Calculated properties

[GGA-PBEsol] Ga4AlP4As (I-4), neutral Li interstitial, 30-atom cell, from the pure elements: defect formation energy = 0.49 eV
[HSE06] zirconium tin platinum sulfide ZrSnPtS₆ (Cm, No. 8), neutral Zr vacancy defect (Vac_{Zr}), 36-atom supercell, elemental reference states (remark: doubtful: it includes the strain energy of another functional's geometry): defect formation energy = 8.26 eV